Calculated properties

Formula; Space group; Theory; Result
InSrF5; C2/c, No. 15; r2SCAN meta-GGA; "field gradient Vzz (Sr) 3.52 ×10²¹ V/m²; field gradient's asymmetry (Sr) 0.40; quadrupole coupling size (Sr) 26.0 MHz; highest NQR line (Sr) 4.27 MHz; field gradient Vzz (In) -5.04 ×10²¹ V/m²; field gradient's asymmetry (In) 0.74"
CuCaP2O7; P2_1/c, No. 14; r2SCAN meta-GGA; "field gradient Vzz (Ca) -0.94 ×10²¹ V/m²; field gradient's asymmetry (Ca) 0.96; quadrupole coupling size (Ca) 0.924 MHz; highest NQR line (Ca) 0.178 MHz; field gradient Vzz (Cu) -17.3 ×10²¹ V/m²; field gradient's asymmetry (Cu) 0.04"
BiSc2Se; R3m, No. 160; r2SCAN meta-GGA; "field gradient Vzz (Bi) -7.53 ×10²¹ V/m²; field gradient's asymmetry (Bi) 0.00; quadrupole coupling size (Bi) 76.9 MHz; highest NQR line (Bi) 12.8 MHz; field gradient Vzz (Se) -2.62 ×10²¹ V/m²; field gradient's asymmetry (Se) 0.00"
TaPdGa; I4mm; r2SCAN meta-GGA; "field gradient Vzz (Ta) 12.0 ×10²¹ V/m²; field gradient's asymmetry (Ta) 0.00; quadrupole coupling size (Ta) 923 MHz; highest NQR line (Ta) 198 MHz; field gradient Vzz (Pd) -0.66 ×10²¹ V/m²; field gradient's asymmetry (Pd) 0.00"
Ru4Zr3P4; Immm, No. 71; r2SCAN meta-GGA; "field gradient Vzz (Ru) 1.44 ×10²¹ V/m²; field gradient's asymmetry (Ru) 1; quadrupole coupling size (Ru) 16.0 MHz; highest NQR line (Ru) 4.23 MHz"
TaCoZn; Cmcm; r2SCAN meta-GGA; "field gradient Vzz (Ta) 8.66 ×10²¹ V/m²; field gradient's asymmetry (Ta) 0.37; quadrupole coupling size (Ta) 664 MHz; highest NQR line (Ta) 140 MHz; field gradient Vzz (Co) 2.33 ×10²¹ V/m²; field gradient's asymmetry (Co) 0.61"
HfLa3P5; P6_3/mcm, No. 193; r2SCAN meta-GGA; "field gradient Vzz (La) 8.24 ×10²¹ V/m²; field gradient's asymmetry (La) 0.67; quadrupole coupling size (La) 41.1 MHz; highest NQR line (La) 8.38 MHz; field gradient Vzz (Hf) -11.0 ×10²¹ V/m²; field gradient's asymmetry (Hf) 0.00"
CrMg30YO32; P4/mmm, No. 123; r2SCAN+U; "field gradient Vzz (Y) 1.97 ×10²¹ V/m²; field gradient's asymmetry (Y) 0.00; field gradient Vzz (Cr) -0.33 ×10²¹ V/m²; field gradient's asymmetry (Cr) 0.00; quadrupole coupling size (Cr) 1.21 MHz; highest NQR line (Cr) 0.604 MHz"
YMg3Cu8; R3m; r2SCAN meta-GGA; "field gradient Vzz (Y) -2.21 ×10²¹ V/m²; field gradient's asymmetry (Y) 0.00"
Co2Fe3TiP6O24; R3, No. 146; r2SCAN+U; "field gradient Vzz (Ti) 0.83 ×10²¹ V/m²; field gradient's asymmetry (Ti) 0.31; quadrupole coupling size (Ti) 4.98 MHz; highest NQR line (Ti) 1.06 MHz"
MgAsS3; C2/m; r2SCAN+rVV10; "field gradient Vzz (Mg) -0.30 ×10²¹ V/m²; field gradient's asymmetry (Mg) 0.20; quadrupole coupling size (Mg) 1.44 MHz; highest NQR line (Mg) 0.428 MHz; field gradient Vzz (As) -1.40 ×10²¹ V/m²; field gradient's asymmetry (As) 0.45"
MoO2(HPO4)·H2O; P2_1/m, No. 11; r2SCAN+rVV10; "field gradient Vzz (Mo) -8.41 ×10²¹ V/m²; field gradient's asymmetry (Mo) 0.86; quadrupole coupling size (Mo) 4.47 MHz; highest NQR line (Mo) 1.21 MHz; field gradient Vzz (P) -2.22 ×10²¹ V/m²; field gradient's asymmetry (P) 0.77"